First-principles data

ferroelectric orthorhombic hafnium(IV) oxide, La on the Hf site ($\mathrm{La_{Hf}}$), charge +1, spin 1, about C1 symmetry, nucleus: Hf with 7 O at 2.02 to 2.23 Å, 2.19 Å from the atom with the most spin / r2SCAN on HSE06 geometries (remark: a lower, rearranged state exists; the defect's images may have set the spin's place; the electron may be partly the host's own) / net spin within the atom's Voronoi cell: -0.016 electrons
ordered Hf$_{0.5}$Zr$_{0.5}$O$_{2}$ in #4, Sc on the Zr site ($\mathrm{Sc_{Zr}}$), an ordered alloy / r2SCAN with HSE06 band edges + a polaron self-interaction correction (remark: a charge may not be stable; this method missed its lab check on levels) / ZPL energy for electron capture by the 0 charge state: 4.83 eV / lattice reorganization energy λ (e⁻ capture, initial q = 0): 1.08 eV / ⟨ħω⟩ (e⁻ capture, initial q = 0): 53 meV / HR factor S, lower limit (e⁻ capture, charge state 0): 20.3 / classical electron capture barrier for charge state 0: 3.23 eV / PL FWHM (300 K, electron capture, initial charge 0): 0.64 eV
pristine GaAs (110) facet, N atom (bonded to 3 H, and to Ga of the surface) of intact adsorbed NH3, coverage 0.74 per nm² / PBEsol ΔSCF on r2SCAN+rVV10 geometries (remark: its lab check passed, but had no case like this) / N 1s binding energy (referenced to the vacuum level of the adsorbate-free surface, calibrated to one measured line): 405.26 eV
H interstitial in an amorphous In-Ge mixed oxide (In:Ge = 5:1 by moles of metal), 155-atom sample no. 5 / HISS (remark: a learned potential made the glass; the activation energy is too high, to judge by measurements on In-Ga-Zn oxides) / long-range migration enthalpy E$_{m}$ from the ground-state site, q = +1: 1.25 eV